Formula & Symmetry & Case & Functional & Remark & Result \\
\hline
Si3N4(0001) (β phase, NH2: 6.0 nm⁻², NH: 6.0 nm⁻²) & - & C atom (in C6H23HfN6Ti; bonded to 3 H and N; one of 6 alike) of the adsorbed product of the step Hf-N-H* + Ti(NMe2)4 → Hf-N-Ti(NMe2)3* + HNMe2 (earlier: HfCl4 binds at N-H and loses Cl as HCl, then NH3 replaces the grafted group's Cl with NH2, releasing HCl (three times)), coverage 0.67 per nm² & r²SCAN on r²SCAN+rVV10 geometries & the product may have lower forms & Bader charge of C (ground state) 0.35 e; Bader charge of C (with the core hole, counting its charge) -0.74 e; adsorbate's gain of Bader electrons with the core hole (which overstates the charge transfer) 0.10; range of the initial-state C 1s shifts over the like atoms (highest less lowest) 0.44 eV \\
hydroxylated monoclinic-phase ZrO2 (001), bridging OH site density 7.5 per nm² & - & reaction O-HfCl3* + H2O → O-HfCl2(OH)* + HCl (co-reactant's ligand exchange; following O-H* + HfCl4 → O-HfCl3* + HCl; the grafted Hf is bonded to two O and one OH of the surface), 1.07 nm² cell & transition-state theory on HSE06-D3(BJ)//r²SCAN+rVV10 & r2SCAN+rVV10 missed its lab check on barriers; a higher saddle may lie on the way; a lower path may exist; other bonds change too; the barrier may be largely the molecule's release from another site; the products lie above the transition state & log10 of the rate of crossing the barrier in s⁻¹ (from the gas at 1 Torr, per free site, 300 °C) 1.8; log10 of the rate of crossing the barrier in s⁻¹ (from the gas at 1 Torr, per free site, 400 °C) 1.6; log10 of the rate constant of crossing the barrier in s⁻¹ (from the adsorbed state, 100 °C) -1.0; log10 of the rate constant of crossing the barrier in s⁻¹ (from the adsorbed state, 200 °C) 1.8; log10 of the rate constant of crossing the barrier in s⁻¹ (from the adsorbed state, 300 °C) 3.6; log10 of the rate constant of crossing the barrier in s⁻¹ (from the adsorbed state, 400 °C) 4.8 \\
H-covered 4H-SiC(000-1) & - & reaction SiHCl(g) + H* → SiH2Cl* (insertion in a surface bond) at a surface C atom, 0.98 nm² cell & r²SCAN+rVV10 & - & Bader charge of the reacting C atom at the transition state -2.38 e; Bader charge of the reacting H atom at the transition state -0.34 e; Bader charge of the reacting Si atom at the transition state 1.95 e \\
amorphous In-Ga-Zn-O (In:Ga:Zn = 1:3:2) & - & Ga atom (with a share of the trapped electrons; neighbours O at 1.87, 1.91 and 1.97 Å; nearest metal Ga at 2.54 Å; 3.46 Å from the defect) at interstitial H (charge -1; as a hydroxyl; nearest metals Ga at 2.4 Å, In at 2.7 Å, In at 2.8 Å, Ga at 3.1 Å and Zn at 3.4 Å) & r²SCAN & not checked against measurements; a learned potential made the glass; metals trap two of the electrons, and in HSE06 such forms are almost never as stable as charge +1; without the cell's charged background, about 0.2 eV higher per unit of positive charge; with the core hole its sign may differ & initial-state Ga 1s binding-energy shift (relative to its element's mean in the defect-free film) 0.26 eV; initial-state Ga 1s binding-energy shift (relative to the same atom without the defect) 0.19 eV \\
bixbyite In2O3 & Ia-3 & In monovacancy adjacent to a Mg-for-In substitution, charge -1, spin 1/2, on the In site with 6 O at a mean 2.18 Å and the In site with 6 O at a mean 2.19 Å, about C1 symmetry, nucleus: In with 6 O at 2.14 to 2.42 Å, 3.28 Å from the atom with the most spin & DD-PBE0 on HSE06 geometries & the isotropic part lacks core polarization & isotropic ¹¹⁵In hyperfine coupling a -30.0 MHz; axial ¹¹⁵In hyperfine coupling b (A∥ = a + 2b) 0.66 MHz \\
gaseous carbonyl fluoride (COF2) & - & F atom (bonded to C; one of 2 alike), isolated molecule & r²SCAN+rVV10 & - & bond length F-C 1.32 Å \\
reaction Ru(EtCp)2* → Ru(EtCp)* + (EtCp)* on Ru(0001) precovered with 5.0 H per nm² & - & 1.59 nm² cell & r²SCAN+rVV10//rev-vdW-DF2 & the same calculation in rev-vdW-DF2 missed its lab check on clean surfaces' barriers; the search may have missed a lower arrangement of the layer; a lower path, on which other bonds change too, may exist; the path may rise further; only an estimate, as no saddle converged & activation barrier from the adsorbed reactant 1.81 eV; energy of the transition state relative to the gas-phase reactant 0.01 eV \\
the gas-phase reaction ZrCpH3 → ZrCpH2 + H & - & - & a collision-limit estimate on r²SCAN-D4//PBE0-D3(BJ) & not checked against measurements & log10 of an upper bound on the high-pressure rate constant in s⁻¹ (200 °C) -16.5; log10 of an upper bound on the high-pressure rate constant in s⁻¹ (300 °C) -10.7; log10 of an upper bound on the high-pressure rate constant in s⁻¹ (400 °C) -6.7 \\
polar orthorhombic (Pca21) HfO2 with Si on 6.25% of the cation sites & - & (001) film at -3% biaxial strain, one quasi-random Hf30Si2O64 cell, uniform polarization reversal with oxygen crossing the cation planes, through Pbcm & GGA-PBEsol & not checked against measurements & switching barrier 138.7 meV per formula unit; energy of the reversed state relative to the start, with the dopants left in place 0.4 meV per formula unit; spontaneous polarization (half the charge switched along c) 73.1 μC/cm² \\
CrP2 & C2/m & r2SCAN structure, axes b < c < a & LAK + Boltzmann transport with a constant relaxation time & the same calculation in r2SCAN missed its lab check on Hall coefficients for a constant mean free path; a component's sign depends on the scattering that is assumed; so anisotropic that a polycrystal's value can lie far from the mean & ordinary weak-field Hall coefficient at 295 K (negative if electron-like) (averaged over directions) -8.48 ×10⁻¹⁰ m³/C \\
pseudomorphic Ag on bare cubic TaN(100) & - & 2 monolayers & r²SCAN+rVV10 & a soft, vacancy-free slab, unlike the real crystal; the slab's layers can slide, which moves energies by 0.2 eV & work function 4.12 eV; shortest distance from the first layer to substrate N 2.36 Å; Bader charge per atom of the first layer 0.02 e; magnitude of the top layer's Hirshfeld spin moment per atom 0.00 μB; top layer's d-band centre relative to the Fermi level -4.22 eV \\
clean (111) surface of copper & - & (cyclopentadienyl)tris(dimethylamido)hafnium adsorbed on a full inhibitor layer of iodoethane (bound by EtI → C2H5* + I*; 2.7 per nm²), 1.48 nm² cell & transition-state theory on r²SCAN+rVV10 & not checked against measurements; with estimated vibrations & Arrhenius activation energy of molecular desorption (250 °C) 0.71 eV; log10 of the prefactor of molecular desorption in s⁻¹ (250 °C) 19.1; log10 of the rate constant of molecular desorption in s⁻¹ (150 °C) 10.6; log10 of the rate constant of molecular desorption in s⁻¹ (250 °C) 12.3 \\
Al3Ti & I4/mmm & antisite mixing between the sublattices, D022 structure, long-range order parameter 0.50, where 1 is ordered and 0 random & GGA-PBEsol & a cell changed shape, which a film might not allow & shortest distance from Ti to the nearest Ti 2.74 Å; shortest distance from Ti to the nearest Al 2.68 Å; shortest distance from Al to the nearest Al 2.66 Å \\
cubic diamond (C) & - & substitutional S impurity, in the growth that favours it most, with chemical potentials relative to the elements of 0 eV for S and 0.12 eV for C & r²SCAN with HSE06 band edges & not checked against measurements & formation energy with Fermi level at valence band top (charge +1) 7.41 eV; formation energy with Fermi level at valence band top (charge 0) 11.13 eV; formation energy with Fermi level at valence band top (charge -1) 16.09 eV; formation energy with Fermi level in mid gap 10.06 eV \\
CoSi2 & Fm-3m & unsupported (100) film with a thickness of 0.44 nm, made, 3 atomic layers, both faces Si-terminated, 300 K, current along [011] & PBEsol on rescaled r²SCAN geometries & not checked against measurements & ballistic conductance per width 7.73 G₀/nm; ballistic conductance per cross-sectional area 1.35 ×10¹⁵ S/m²; ratio to the bulk's ballistic conductance per area 1.68; ratio to the bulk's conductivity (at the same constant relaxation time) 1.74 \\
dissociative ionization channel e⁻ + H2NCH2CH2NH2 → NH2CH2CH2⁺ + NH2 + 2e⁻ (gas phase, rearranged cation) & - & parent molecule: ethylenediamine & PBE0-D3(BJ)//ωB97X-D3(BJ) & - & thermochemical threshold energy at 0 K 8.83 eV \\
LaRu3Si2 & P6/mmm & r2SCAN structure & HSE06 + Boltzmann transport with a constant mean free path & not checked against measurements & transverse orbital magnetoresistance Δρ/ρ (averaged over three axes, with field times mean free path at 100 T nm) 0.79 %; transverse orbital magnetoresistance Δρ/ρ (averaged over three axes, with field times mean free path at 1000 T nm) 39 %; longitudinal orbital magnetoresistance Δρ/ρ (averaged over three axes, with field times mean free path at 100 T nm) 0.16 %; longitudinal orbital magnetoresistance Δρ/ρ (averaged over three axes, with field times mean free path at 1000 T nm) 6.5 % \\
rutile TiO2 with 2 La for Ti and 1 O vacancy in 8 formula units & - & lowest arrangement found, (101) film clamped to the lattice of MoO2, space group P1, the ideal rutile cell's axes, single domain at 0 K and fixed strain & LDA & the same calculation in r2SCAN+rVV10 missed its lab check; the rutile cell is probably only metastable; the rutile cell is partly reconstructed; for one orientation of the dopants; undoped rutile TiO2 comes out much too soft & lowest principal static permittivity 14.7; middle principal static permittivity 22.7; highest principal static permittivity 28.2 \\
AlN (10-10) surface, NH2:Al = 1:1 and H:N = 1:1 in the top layer, NH2 on Al and H on N & - & reaction N-AlMe(OiPr)* + H → N-AlMe(OCMe2)* + H2 (hydrogen abstraction by a radical; following N-H* + AlMe2(OiPr) → N-AlMe(OiPr)* + CH4; the grafted Al is bonded to one N and one NH2 of the surface), 0.93 nm² cell & ωB97M-V//r²SCAN+rVV10 & not checked against measurements & reaction energy (from the separated reactants to the separated products) -0.45 eV; reaction energy (from the separated reactants to the adsorbed products, before desorption) -0.52 eV; desorption energy of the gaseous product 0.08 eV \\
substitutional Mg on the Zn site at the 180° domain wall lying in the (21-30) plane of wurtzite ZnO & - & an IDB* with a kink every 2½ cells, whose step moves those kinks, charge 0, one defect per 89 Å² of wall & r²SCAN on r²SCAN+rVV10 geometries & not checked against measurements & barrier for the wall to step through the defect (easier direction) 0.495 eV; barrier for the wall to step through the defect (harder direction) 0.496 eV; highest overall climb for the wall to pass the defect (easier direction) 0.504 eV; highest overall climb for the wall to pass the defect (harder direction) 0.505 eV; barrier for the same area of wall without the defect 0.486 eV \\
tetragonal PbTiO3(001) thin film (space group P4mm) with platinum (001) top and bottom electrodes shorted together & - & 25 cation planes thick, ending in TiO2, fcc Pt strained to fit the film, abrupt single-domain model & r²SCAN+rVV10 & the same calculation in HSE06 missed its lab check & electron barrier (interface that the polarization points away from) 0.89 eV; electron barrier (interface that the polarization points toward) 0.45 eV; hole barrier (interface that the polarization points away from) 1.14 eV; hole barrier (interface that the polarization points toward) 1.59 eV \\
NbN & P-6m2 & vacancy-mediated Co diffusion, on Nb's site, paired with a vacancy of Nb & PBEsol on r²SCAN geometries & - & magnetic moment of Co (in the lowest state) 0.0 μB \\
NF3 on the bare platinum (111) surface & - & coverage 0.94 per nm², intact & r²SCAN+rVV10 & this method missed its lab check; at best metastable, as a reacted form is lower in r2SCAN+rVV10 & adsorption energy (negative if bound) -0.34 eV \\
O⁻ formation from gas-phase SrO by electron attachment with loss of atomic Sr & - & - & PBE0-D3(BJ)//ωB97X-D3(BJ) & not checked against measurements & thermochemical threshold energy at 0 K 2.86 eV \\
near-interfacial regular Si-O bond in model 2 of the amorphous SiO2/InGaZnO4 stack, both layers being amorphous & - & 2.1 Å into the amorphous SiO2 from interface 1, total charge 0, reaction: Si-O + HF → Si-F + H-O & HISS + transition-state theory with a kT/h prefactor & one path at one site in one model; may include a change elsewhere in the stack; not checked against measurements & log10 of the zero-point-corrected forward rate per second (at 125 °C) -11.6; log10 of the zero-point-corrected forward rate per second (at 400 °C) -1.4; log10 of the zero-point-corrected reverse rate per second (at 125 °C) 3.2; log10 of the zero-point-corrected reverse rate per second (at 400 °C) 7.4 \\
WF6 adsorbed on hydroxylated wurtzite ZnO(10-10), with 3.0 terminal OH, 3.0 bridging OH and 3.0 H2O per nm² & - & coverage 0.75 per nm², intact & HSE06-D3//r²SCAN+rVV10 & not checked against measurements; a bond of the surface opens & adsorption energy (negative if bound) -1.69 eV \\
Li2AgSn & F-43m & r2SCAN structure & PBEsol + Boltzmann transport with a constant relaxation time & the same calculation in r2SCAN missed its lab check on Hall coefficients for a constant mean free path & ordinary weak-field Hall coefficient at 295 K (negative if electron-like) 2.16 ×10⁻¹⁰ m³/C \\
interstitial O in a stack of amorphous HfO2 sandwiched between TaN(001) electrodes & - & 1.9 Å from the electrode's outer plane at interface 2, 8.0×10¹³ per cm² & r²SCAN & one site in one model & number of Bader electrons that the electrode gains from the defect -1.11; length of the O atom's shortest bond, to Hf 2.03 Å; Bader charge of the O atom -1.32 e \\
Sn-substituted anatase TiO2 (1 Sn on Ti sites per 8 formula units) & - & (101) film at 0% biaxial strain, space group P-42m, the ideal anatase cell's axes, single domain at 0 K and fixed strain & LDA & the same calculation in r2SCAN+rVV10 missed its lab check & permittivity between fields of ±1 MV/cm (normal to the film) 45.5; polarization induced by 1 MV/cm (normal to the film, in the stiffer sense) 3.92 μC/cm²; energy density stored at 1 MV/cm (normal to the film, in the stiffer sense) 1.93 J/cm³ \\
ZrN & Fm-3m & vacancy-mediated Pt diffusion, on N's site, paired with a vacancy of N & PBEsol on r²SCAN geometries & not checked against measurements & solute-vacancy binding energy (positive if they attract) 0.04 eV \\
amorphous InGaZnO4 quenched at 270 K/ps & - & Zn atom (bonded to 4 O; 2.46 Å from the defect) at an O vacancy (charge +2; the missing O was bonded to 1 In, 1 Ga and 2 Zn; nearest metals In at 2.2 Å, Ga at 2.4 Å, Zn at 2.4 Å, Zn at 2.5 Å and In at 3.6 Å) & r²SCAN & such values missed their lab check; a learned potential made the glass & quadrupole coupling C_Q of ⁶⁷Zn 42.6 MHz; field-gradient asymmetry η 0.69 \\
B1 MgO & - & Cr-for-Mg substitution, in the growth that favours it most, with chemical potentials relative to the elements of 0 eV for Cr and -1.74 eV for Mg & r²SCAN with HSE06 band edges & not checked against measurements & formation energy with Fermi level at valence band top (charge +2) -4.56 eV; formation energy with Fermi level at valence band top (charge +1) -3.58 eV; formation energy with Fermi level at valence band top (charge 0) 1.26 eV; formation energy with Fermi level at valence band top (charge -1) 7.84 eV; formation energy with Fermi level in mid gap -0.31 eV \\